Computed values

[r2SCAN+rVV10] WSeS [P-6m2], neutral S vacancy, 24-atom cell, from the pure elements: E_form = 3.8 eV
[SevenNet-l3i5 (machine-learned potential)] SrY2S3 [P-3m1]: shear modulus (VRH average) = 32.26 GPa, E_Hill = 84.62 GPa, C11 = 112.8 GPa, C12 = 47.74 GPa, C13 = 60.63 GPa, C33 = 110.4 GPa
[DFT-LDA] MoNb2Si2 [P4/mbm, no. 127]: D(E) averaged from about 0.4 eV below to about 0.4 eV above EF = 0.648 states/eV per atom
[SevenNet-0 (machine-learned potential)] AlCuCo [P3m1, no. 156], neutral Co-on-Al antisite defect, relative to the pure elements, supercell of 27 atoms: E_form = -0.1 eV
[r²SCAN] AlBiSe, Te substituting for Bi in a sheet, 1 in 12: calculated largest Eg near the Fermi energy = 1.011 eV, calculated E_LUMO − E_HOMO = 0.000 eV
[PET-OMat-S (machine-learned potential)] Ru2TbP2 (1 0 0) [I4/mmm, no. 139], 4.0 Å thick layer: surface energy γ = 1.8 J/m²
[GGA-PBEsol] ordered Hf0.2Ti0.8C (1 1 0) [I4/m, no. 87], 9.8 Å thick layer: work function Φ = 4.2 eV
[PET-OMAD-S (machine-learned potential)] Ge3Si2C [P3m1, no. 156]: min. optical phonon freq. at Γ (imag. as negative) = 74.62 cm^-1